DFT results

RPBE + defect scattering theory run on Hf2Si (I4/mcm, tetragonal), Hf-on-Si antisite (HfSi) (remark: not checked against measurements) finished: orientationally averaged specific residual resistivity (dilute limit) = 79.5 μΩ cm per at.%
r2SCAN with semicore states run on amorphous InGaZnO4 of low density (5.24 g/cm³), O atom (bonded to 1 In and 2 Ga at 1.83 to 2.13 Å), defect-free, quenched sample 2 (remark: such values missed their lab check; a learned potential made the glass) finished: nuclear quadrupole coupling constant C_Q of ¹⁷O = 3.74 MHz